Calculated properties

Compound  Space group  Case  Functional  Unit-cell parameter a [angstrom]  Cell parameter along the b axis [angstrom]  Unit cell dimension c [angstrom]  Density [g cm⁻³]  Average nearest-neighbour interatomic distance [angstrom]  Shortest Se–X distance (X in the first shell) [angstrom]
orthorhombic TaW2MoSe8  Pmm2  biaxial ε∥ = +2%, (010) plane  PBE+D3(BJ)  3.384  12.57  5.868  8.491  2.555  2.548